Computed values

| crystal | symmetry | case | functional | remark | result |
|---|---|---|---|---|---|
| In-Zn-O in the amorphous phase (In:Zn at. ratio 1:3) | - | Zn atom (neighbours O at 1.89, 1.90, 2.11 and 2.26 Å; nearest metal Zn at 2.85 Å; 3.63 Å from the defect) at interstitial H (charge +1; as a hydroxyl; nearest metals Zn at 2.1 Å, Zn at 2.4 Å, In at 2.6 Å, In at 2.7 Å and Zn at 2.7 Å) | DFT-r2SCAN | such values missed their lab check; a learned potential made the glass; includes a lasting rearrangement of the glass; the sign means little, as η is near 1 | ⁶⁷Zn NQCC (C_Q) 38.6 MHz; EFG tensor asymmetry 0.99 |
| reaction N2H4* → 2 NH2* on Ru(0001) precovered with 1.3 PhEt per nm² | - | 1.59 nm² cell, PhEt: ethylbenzene | rev-vdW-DF2 | this method missed its lab check on clean surfaces' barriers | barrier height from the adsorbed reactant to the transition state 0.30 eV; transition-state energy relative to the separately adsorbed products 2.00 eV |
| the gas-phase dissociative electron attachment e⁻ + TiCl3Br → TiCl2Br⁻ + Cl | - | - | PBE0-D3(BJ)//ωB97X-D3(BJ) | not checked against measurements | thermochemical threshold at 0 K 1.67 eV |
| amorphous In2O3 | - | O atom (neighbours In at 2.11 Å (which has 5 O), In at 2.26 Å (5 O), In at 2.26 Å (5 O), In at 2.62 Å (6 O); 2.75 Å from the defect) at an O vacancy (charge 0; the missing O was bonded to 3 In; nearest metals In at 1.5 Å, In at 2.0 Å, In at 2.3 Å, In at 3.4 Å and In at 3.6 Å), 1 eV broadening applied, energy calibrant: measured ZnO peak | r2SCAN with a full core hole | such values missed their lab check; a learned potential made the glass; it may ionize in a larger cell | oxygen K-edge XAS onset (0.25 Mb cross-section threshold) 530.64 eV; centre of gravity of the oxygen K-edge X-ray absorption spectrum over 528–548 eV 537.73 eV; 1st peak energy in O K-XANES (of 4 peaks) 532.5 eV; O K-edge absorption peak energy (2nd of 4 peaks) 535.4 eV; energy of the 3rd of 4 peaks in the O K-edge XAS spectrum 537.1 eV; O K-edge XAS peak position (4th of 4 peaks) 544.4 eV |
| Mo(cyclo[CCHCHCHCH])Cp adsorbed on Mo(321) | - | - | r2SCAN+rVV10//rev-vdW-DF2 | the same calculation in rev-vdW-DF2 missed its lab check | formation energy w.r.t. Mo(s) + CH4(g) + H2(g) 8.60 eV |
| clean α-Al2O3(0001) | - | Cl atom (bonded to Al of the surface; Cl-surface Al 2.12 Å) of the adsorbed product of the step HfCl3* → HfCl2* + Cl* (earlier: HfCl4 dissociates at its bond to Cl), adsorbed at an areal density of 0.73/nm² | r2SCAN ΔSCF on r2SCAN+rVV10 geometries | not checked against measurements; the product may have lower forms | E_B(Cl 2p3/2) − E_B(Cl 2p3/2, Cl bonded to Hf in HfCl4 gas) -3.33 eV; initial-state term of ΔE_B(Cl 2p3/2) relative to Cl attached to Hf in HfCl4 gas -2.93 eV; final-state contribution to the Cl 2p3/2 core-level shift relative to Cl bonded to Hf in gas-phase HfCl4 -0.40 eV |
| decomposition SiF3I* → SiF3* + I* over Ni-terminated δ-Ni2Si(100), indexed with b < a < c | - | - | rev-vdW-DF2 | DFT didn't follow the whole path | Si-I bond length in the transition state (breaking bond) 2.50 Å; modulus of the imaginary harmonic frequency of the transition structure on a rigid slab 73 cm^-1; Q_ads^TS (Bader, net) -0.09 e; zero-point energy correction to the forward activation energy -0.02 eV |
| HCl on the fluorinated (001) surface of monoclinic HfO2 carrying 7.6 bridging F atoms per nm² | - | coverage 0.95 per nm², reacted: split into Cl (on Hf) and H (on O), 1 Cl-H bond opened | r2SCAN+rVV10 | one of several forms of this termination; the surface is metastable, as it has a lower form | net Bader charge of the original adsorbate species -0.04 e; shift in the local vacuum level above the surface upon adsorption 0.24 eV |
| calcium and hafnium co-doped GaN, rocksalt phase, at 4.17% and 4.17% of the cation sites, respectively | - | σ = 0, single SQS configuration, Ga44Ca2Hf2N48 | HSE06 on r2SCAN+rVV10 geometries | the same calculation in r2SCAN+rVV10 missed its lab check | total energy difference with respect to the wurtzite phase 802.4 meV per formula unit |
| Ga-Zn-O in the amorphous phase (Ga:Zn at. ratio 5:1) | - | O atom (bonded to 3 Ga; 3.31 Å from the defect) at interstitial H (charge -1; as a hydroxyl; nearest metals Ga at 2.4 Å, Ga at 2.4 Å, Zn at 2.9 Å, Ga at 2.9 Å and Ga at 3.3 Å) | DFT-r2SCAN | such values missed their lab check; a learned potential made the glass; metals trap two of the electrons, and in HSE06 such forms are almost never as stable as charge +1 | electric quadrupole coupling constant C_Q of the O-17 nucleus 6.53 MHz; EFG tensor asymmetry 0.17 |
| 2×1-reconstructed Si0.5Ge0.5(100) surface, one F per dimer atom | - | etch step F2(g) → F (on a further Si) + F (on its neighbour Ge and a further Si), with the surface's Ge-Si parted (the first reaction of F2 near the Ge-Ge back bond of (*Ge)2GeF2; once the site has reacted with 1 F2), 1.22 nm² surface cell | rev-vdW-DF2//r2SCAN+rVV10 | r2SCAN+rVV10 missed its lab check on barriers; another bond may react more easily; one random arrangement of the alloy; the saddle may be that of another motion | activation energy E_a, referenced to the adsorbed state 0.02 eV; E_TS relative to the separated reactants -0.09 eV; reverse reaction barrier 5.56 eV; overall barrier (largest rise from any state to a later one) 0.02 eV |
| polar orthorhombic (Pca21) HfO2 with Nb on 3.12% of the cation sites and N on 1.56% of the anion sites | - | stress-free, one quasi-random Hf31NbO63N cell, single domain, axis 1 the long one and 3 along the polarization as counted from fluorite | DFT (LDA) | not checked against measurements | stiffness matrix element C44 96 GPa; stiffness matrix element C55 102 GPa; stiffness matrix element C66 143 GPa |
| gas-phase dissociative electron attachment e⁻ + MoCl3(OMe) → MoCl3⁻ + OCH3 | - | - | PBE0-D3(BJ)//ωB97X-D3(BJ) | not checked against measurements | thermochemical threshold at 0 K 0.76 eV |
| bare hexagonal La2O3(0001) | - | reaction La* + HCOOH(g) → La(HCOO)* + H* (on O) at a top La atom (originally bonded to 6 O), 1.20 nm² cell | rev-vdW-DF2//r2SCAN+rVV10 | not checked against measurements | ligand uptake energy (negative = exothermic) -1.69 eV |
| Sr and Si co-doped wurtzite GaN (8.33% and 8.33% of cation sites, respectively) | - | σ = 0, monodomain, single SQS configuration, Ga40Sr4Si4N48 | DFT-HSE06 | not checked against measurements | stiffness matrix element C11 308 GPa; stiffness matrix element C12 120 GPa; stiffness matrix element C13 101 GPa; stiffness matrix element C33 327 GPa; stiffness matrix element C44 84 GPa |
| diamond-cubic Ge | Fd-3m | interstitial H, net spin 0 μB at charge +1 and 1 μB at charge 0 | HISS | one charge is never the lowest (negative U); such barriers missed their lab check, and real ones can be far lower | ΔE_b for e⁻ capture (Marcus), initial charge state +1 0.06 eV |
| adlayer of MoCp on Si-terminated Mo3Si(110) | - | surface cell area 2.03 nm² | rev-vdW-DF2 | not checked against measurements | average formation energy per adsorbate at a coverage of 3.9 nm⁻², relative to bulk Mo and gas-phase CH4 and H2 4.97 eV |
| gas-phase reaction InMe2(hfac) → InMe2 + hfac | - | hfac: hexafluoroacetylacetonato | PBE0-D3(BJ) | not checked against measurements | BDE at 298 K 420.6 kJ/mol; ΔS_rxn at 298 K and 1 bar 203 J/(mol K) |
| gaseous SbCl2(SMe) | - | name: dichloro(methanethiolato)antimony | r2SCAN-D4//ωB97X-D3(BJ) | not checked against measurements | vertical ionisation energy (VIE) 9.27 eV; IP_ad 8.83 eV; electron affinity (vertical) 0.47 eV; adiabatic electron affinity (AEA) 1.77 eV; VDE (anion) 2.88 eV |
| the gas-phase dissociative electron attachment e⁻ + WOBr2 → WBr2⁻ + O | - | - | B2GP-PLYP-D3(BJ)//ωB97X-D3(BJ) | not checked against measurements; a ground state's spin is unsure | thermochemical threshold at 0 K 5.95 eV |
| Re on Ti's site in amorphous TiN | - | mean over sites | DFT-r2SCAN | not checked against measurements; a learned potential made the glass; sites were chosen for an easy hop of the host's atom | vacancy binding energy, E_b, with a neighbouring Ti vacancy (positive if attractive) -0.01 eV; ΔE‡ for the hop into a neighboring Ti vacancy 1.51 eV; activation energy of the vacancy hop relative to that of Ti itself (difference in barriers minus vacancy binding) 0.37 eV |
| zinc-blende gallium arsenide | F-43m, #216 | F_As, charge +1, spin 1/2, about Cs symmetry, nucleus: Ga with 4 As at 2.45 to 2.47 Å, 4.06 Å from the atom with the most spin | PBEsol on HSE06 geometries | this charge is never the stable one | ∫(ρ↑ − ρ↓) dV over the atom's Voronoi cell 0.020 electrons |
| gaseous RhI(CO)2 | - | - | ωB97X-D3(BJ) | - | dipole moment μ 3.03 D |
| In-Zn-O in the amorphous phase (In:Zn at. ratio 2:1) | - | O atom (bonded to 2 In and 1 Zn; 3.71 Å from the defect) at an O vacancy (charge +2; the missing O was bonded to 3 In; nearest metals In at 2.1 Å, In at 2.6 Å, In at 3.4 Å, In at 3.5 Å and In at 3.5 Å) | LAK on r2SCAN geometries | such values missed their lab check; a learned potential made the glass | electric quadrupole coupling constant C_Q of the O-17 nucleus 4.48 MHz |